DFT results

1. cesium hexachloroselenate (Fm3̄m, No. 225), (110) slab, film 7.3 angstroms in thickness: DFT (PBEsol) surface energy 0.10 J/m²